SiO2/4H-SiC (polar faces), Si dangling bond (backed by three C) with Sb in place of the Si (charge +1; spin moment 1 μB; 0.5 Å into the 4H-SiC from the interface at the Si face (0001) of 4H-SiC; nearest its centre are Sb at 0.0 Å, C at 2.1 Å and C at 2.1 Å) in a stack / PBEsol on HSE06 geometries (remark: atoms' shifts narrowly missed their lab check; one small model of the interface) / defect-induced ΔE_B(C 1s) (initial state, averaged over 2 atoms 2.1 Å from the defect center, lower of 2 distinct values there): 0.99 eV / defect-induced chemical shift of the carbon 1s binding energy (initial state, one atom, higher-valued of 2 environments at 2.1 Å from the defect centre): 1.11 eV / initial-state shift in the 1s binding energy of one oxygen atom caused by the defect centered 2.9 Å away: 0.89 eV / initial-state shift in the 1s binding energy of one oxygen atom caused by the defect centered 3.0 Å away: 0.59 eV / defect-induced initial-state Si 2p binding-energy shift averaged over 3 atoms 3.1 Å from the defect center: 0.44 eV / initial-state shift in the 1s binding energy of one oxygen atom caused by the defect centered 3.1 Å away: 0.56 eV